DFT results

Ru3P (I-4, No. 82) was studied in r2SCAN, where its D_calc equals 10.57 g/cm3, its decomposition energy (negative if stable) equals 144 meV/atom, its cohesive energy of the solid equals 5.77 eV per atom and its total DOS at the Fermi energy equals 0.81 per eV per atom.
Within PBE, MgFeCo2 (Fm-3m, No. 225) is found to have a D_calc of 6.69 g/cm3, a decomposition energy (negative if stable) of 112 meV/atom, a cohesive energy of the solid of 4.04 eV per atom and a total DOS at the Fermi energy of 0.82 per eV per atom.